{"compound": "RbVBrCl4", "space_group": "No. 12", "method": "r2SCAN+U+rVV10", "average electron effective mass [m_0]": 28.00}
{"compound": "GdMg2MnH8", "space_group": "P-3m1", "method": "r2SCAN meta-GGA", "average electron effective mass [m_0]": 0.60}